DFT results

the reaction Ru(cymene)(chd)* → Ru(cyclo[C(C(CH3)2)CHCHC(CH3)CHCH])(chd)* + H* on Ru(10-11), chd: 1,3-cyclohexadiene, cymene: p-cymene by harmonic transition-state theory on rev-vdW-DF2 (remark: this method missed its lab check on barriers) → log10(k1/s⁻¹), forward step, T = 200 °C 11.0, log10(k1/s⁻¹), forward step, T = 300 °C 11.4, log10(k1/s⁻¹), forward step, T = 400 °C 11.6, log10 of the reverse rate coefficient in s⁻¹ per surface site at 300 °C, for unit coverages of the reacting species -16.4, log10 of the reaction probability per incident gas molecule at 300 °C 0.0
transfer of OH from adsorbed Mo(OH) to the Mo(321) surface, leaving a Mo adatom by harmonic transition-state theory on rev-vdW-DF2 (remark: this method missed its lab check on barriers) → log10(k1/s⁻¹), forward step, T = 200 °C 8.1, log10(k1/s⁻¹), forward step, T = 300 °C 8.9, log10(k1/s⁻¹), forward step, T = 400 °C 9.5, log10 of the reverse rate coefficient in s⁻¹ per surface site at 300 °C, for unit coverages of the reacting species 6.8